DFT results

Calculations on Mo3Pt2N (space group P4132) (r2SCAN structure) with DFT (PBEsol) yield a product ρλ of resistivity and mean free path (constant mean free path) of 63.3 ×10⁻¹⁶ Ω m².
With hybrid DFT (HSE06), we obtain for TaSe<sub>3</sub> (tantalum selenide) (space group P2<sub>1</sub>/m) (crystal structure from r2SCAN, cell edges b, a, c in order of increasing length) (remark: without dispersion, so weakly bound layers or chains may lie too far apart; its Fermi surface is small, so slight doping could change this greatly) a product ρλ of resistivity and mean free path (constant mean free path, from the conductivity's mean over directions) of 725 ×10⁻¹⁶ Ω m².
With LAK, we obtain for the Ca-Pt-In compound Ca<sub>2</sub>Pt<sub>2</sub>In (space group C2/c) (r2SCAN-relaxed structure, b < c < a) a product ρλ of resistivity and mean free path (constant mean free path, from the conductivity's mean over directions) of 33.5 ×10⁻¹⁶ Ω m².
With hybrid DFT (HSE06), we obtain for the Li-Ca-Pb compound LiCaPb (space group P-6m2) (relaxed using the r2SCAN functional) a product ρλ of resistivity and mean free path (constant mean free path, along a) of 33.8 ×10⁻¹⁶ Ω m², a product ρλ of resistivity and mean free path (constant mean free path, along c) of 36.8 ×10⁻¹⁶ Ω m² and a product ρλ of resistivity and mean free path (constant mean free path, from the conductivity's mean over directions) of 34.7 ×10⁻¹⁶ Ω m².